adsorbate-free RuO2(110), ordered monolayer of the sulfonic acid C8H18O3S (R-SO3H → RSO3* + H*, R = octyl, H* on a surface anion), coverage 2.55 molecules nm⁻², 1 per surface cell / rev-vdW-DF2 (remark: this kind of calculation missed its lab check; r2SCAN+rVV10's magnetism here may be an artefact; without spin, though the layer may be magnetic) / monolayer height, measured from the uncoated surface's highest atom to the molecules' highest atom with H omitted 6.4 angstrom
one vanadium atom on an unsupported 1T-ZrS2 monolayer with two sulfur vacancies, one on each side, at the closest possible distance / HSE06+rVV10 on r2SCAN+rVV10 geometries (remark: not checked against measurements; the empty opening is metastable; assumes that the spin changes freely) / barrier to cross the sheet from its landing position 1.15 eV
amorphous phase of GeSe2, reaction Se-Se + CH3OH → Se-OCH3 + H-Se of one molecule with one Se-Se bond, at one 2.36 Å bond picked for a low transition state, with the attacked Se bonded to 1 Ge and 1 Se, and the leaving Se to 1 Se and 1 Ge at an angle of 101° to the bond / r2SCAN+rVV10 (remark: this method missed its lab check on reaction energies; a learned potential made the glass) / energy of reaction from the separated gas molecule and glass, negative when energetically favored 1.01 eV
nickel interstitial in amorphous Ta3N5, total charge +2, EF halfway between the band edges, sample mean over cells with the metal at each cell's lowest-energy site / PBEsol on r2SCAN geometries (remark: not checked against measurements; a learned potential made the glass; an electronic state is unsure; this method may prefer other sites) / dissolution energy relative to bulk Ni -0.36 eV / dissolution energy with respect to a free Ni atom -5.82 eV
bixbyite diindium trioxide (space group Ia-3), complex formed by interstitial H and the O self-interstitial, total magnetization (μB): 1 for q = +2, 0 for q = +1, metastable minimum for q = +2 / HISS (remark: the pair isn't bound at some charges; the host also self-traps holes; such values missed their lab check) / Franck-Condon photoionization energy for hole release from charge +2 2.42 eV
rhombohedral ZnInGaO4 (IGZO) (space group R3m), substitutional Mn on the Zn site, ordered host, defect charge +3, spin moment 2 μB per defect, carrier scattering of phonons omitted, defect density 1E20/cm³, 300 K, single-mode RTA / r2SCAN + T-matrix and Boltzmann transport (remark: this method missed its lab check on dopants that give free carriers; the defect's scattering is probably a little low; leaves out scattering by the defect's spin or reorientation; the real, disordered material conducts heat much less well) / 50% accumulation frequency of the lattice thermal conductivity 1.3 THz / phonon mean free path at 50% cumulative thermal conductivity 260 nm
monoclinic P21/c ZrO2 with 6.25% cation-site Na doping and 4.69% of O sites vacant for charge compensation, fully relaxed, single Zr30Na2O61 SQS / r2SCAN meta-GGA / orientationally averaged static dielectric constant, clamped cell 19.3 / smallest principal component of the clamped static dielectric tensor 16.6 / middle principal static relative permittivity at fixed strain 20.2 / highest principal static k value at fixed strain 21.0
vacancy-compensated Zn-doped Hf0.5Zr0.5O2 in the antipolar Pbca structure, 3.12% Zn on cation sites, 1.56% V_O on O sites, lattice-matched to the polar phase's (001) plane under 0% biaxial strain, own minimum-energy orientation, cation disorder from a single Zr16Hf15ZnO63 SQS / HSE06 on r2SCAN+rVV10 geometries (remark: not checked against measurements) / relative energy with respect to the ferroelectric Pca2_1 film -5.4 meV per formula unit
single Au atom adsorbed on the Pt(111) surface at a biaxial tensile strain of 3% / DFT (PBEsol) / shortest distance to an Pt atom at the transition state of the lowest-barrier hop 2.58 angstrom / hTS of the easiest hop (zero at the clean surface's outermost atom) 1.99 angstrom / net Bader charge at the saddle point of the lowest-energy hopping path -0.01 e / absolute Hirshfeld spin moment of the adatom at the saddle point of the easiest hop 0.00 Bohr magnetons
amorphous HfO2 with 6.7 OH per nm², surface O atom (bonded to H and Hf, and to B of the adsorbate; donating an H bond to O; 1.2 Å below the adsorbate-free surface's top heavy atom) beside intact adsorbed BMe3, coverage 0.84 per nm² / r2SCAN ΔSCF on r2SCAN+rVV10 geometries (remark: its lab check passed, but had no case like this; one small patch, and a learned potential made the glass) / O 1s core-level binding energy (CLBE, from the surface's pre-adsorption vacuum level, aligned to one measured peak) 535.97 eV / EB(O 1s) − EB(substrate O 1s) 1.62 eV / initial-state term of ΔEB(O 1s) relative to the substrate line 0.66 eV / core-hole screening contribution to the O 1s BE shift relative to the substrate signal 0.96 eV
clean tetragonal W2N(001) with the β-Mo2N structure, ordered monolayer of the carboxylic acid C19H38O2 (R-COOH → RCOO* + ½ H2, R = octadecyl) / r2SCAN+rVV10 on rev-vdW-DF2 geometries (remark: not checked against measurements; the uncoated surface has a lower, rebuilt form; a small difference, which magnifies errors) / ΔE per added molecule (3.64 → 5.46 molecules/nm², ΔE < 0 favorable) -4.8 eV
Zr solute at a Σ7 (111) twist boundary in fcc Cu, replacing Cu at the most open boundary site, coverage of one solute atom per 1.16 nm² / r2SCAN meta-GGA (remark: this method missed its lab check) / segregation energy ΔE_seg from a bulk Cu substitutional site (negative if bound) -0.59 eV